Simulation summary

Y2Sc (I4/mmm) was studied in DFT-r2SCAN, where its lightness in the CIE L*a*b* color space equals 75, its a* value equals -2, its CIELAB yellow-blue coordinate b* equals 3 and its C*_ab equals 3.